Simulation summary

PbVO2 (space group R-3m) was studied in r2SCAN, where its calculated band gap equals 0.00 eV.

CdZnPb2As4 (space group I-4) was studied in PET-OMat-S (machine-learned potential), where its bulk modulus equals 44 GPa.

Within MACE-MPA-0 (machine-learned potential), FeMn4Ni4 (space group I4/mmm) (remark: not the ground state) is found to have a formation energy of -0.02 eV per atom.

Hf4AuZn (space group Cmmm) was studied in GAM (remark: without LO-TO splitting), where its highest zone-center phonon equals 173 cm⁻¹.

Within r2SCAN, WMg3P3 (space group Cmcm) is found to have a volume of 18.4 Å³ per atom.

CuRuY (space group Imma) ((001) biaxial strain, ε∥ = +2%, ε⊥ = 0) was studied in PBEsol (remark: without LO-TO splitting), where its highest zone-center phonon equals 240 cm⁻¹.

Hg2MgO3 (space group Pmm2) was studied in HSE06, where its calculated band gap equals 0.89 eV.

LiAg3TiSeS3 (space group R3m) was studied in PBEsol, where its volume equals 22.6 Å³ per atom.